{"compound": "ScAlCO", "space_group": "P63mc", "method": "a thermal average over PBEsol's bands (fitted to HSE06's)", "electrons' conductivity mass on HSE06's bands [mₑ]": 0.600}
{"compound": "BeCdS₂", "space_group": "I-42d, No. 122", "system": "carriers: electrons", "method": "a thermal average over PBEsol's bands (fitted to HSE06's)", "electrons' conductivity mass on HSE06's bands [mₑ]": 0.293}
{"compound": "PbCl2-type BaBrCl", "space_group": "Pnma", "method": "a thermal average over PBEsol's bands (fitted to HSE06's)", "electrons' conductivity mass on HSE06's bands [mₑ]": 0.824}
{"compound": "2H-tungsten disulfide", "space_group": "P6₃/mmc, No. 194", "method": "a thermal average over PBEsol's bands (fitted to HSE06's, with spin-orbit coupling)", "electrons' conductivity mass on HSE06's bands [mₑ]": 0.549}
{"compound": "zinc cyanamide", "space_group": "I-42d, No. 122", "method": "a thermal average over PBEsol's bands (fitted to HSE06's)", "electrons' conductivity mass on HSE06's bands [mₑ]": 0.795}
{"compound": "Be₂TeS", "space_group": "I-42d, No. 122", "method": "a thermal average over PBEsol's bands (fitted to HSE06's)", "electrons' conductivity mass on HSE06's bands [mₑ]": 0.359}
{"compound": "Ag2InAlO4", "space_group": "P-3m1", "method": "a thermal average over PBEsol's bands (fitted to HSE06's)", "electrons' conductivity mass on HSE06's bands [mₑ]": 0.406}
{"compound": "ErTlS₂", "space_group": "R-3m, No. 166", "method": "a thermal average over PBEsol's bands (fitted to HSE06's)", "electrons' conductivity mass on HSE06's bands [mₑ]": 0.837}
{"compound": "AlCdCuS₃", "space_group": "C222₁, No. 20", "system": "carriers: electrons", "method": "a thermal average over PBEsol's bands (fitted to HSE06's)", "electrons' conductivity mass on HSE06's bands [mₑ]": 0.234}
{"compound": "Pb₃Ba₂O₈", "space_group": "C2/m, No. 12", "method": "a thermal average over PBEsol's bands (fitted to HSE06's)", "electrons' conductivity mass on HSE06's bands [mₑ]": 0.424}
{"compound": "rock salt barium oxide", "method": "a thermal average over PBEsol's bands (fitted to HSE06's)", "electrons' conductivity mass on HSE06's bands [mₑ]": 0.510}
{"compound": "TbHBr₂", "space_group": "P6₃/mmc, No. 194", "method": "a thermal average over PBEsol's bands (fitted to HSE06's)", "electrons' conductivity mass on HSE06's bands [mₑ]": 1.118}
{"compound": "Ba₂P₇Br", "space_group": "P2₁/m, No. 11", "method": "a thermal average over PBEsol's bands (fitted to HSE06's)", "electrons' conductivity mass on HSE06's bands [mₑ]": 0.745, "holes' conductivity mass on HSE06's bands [mₑ]": 0.633}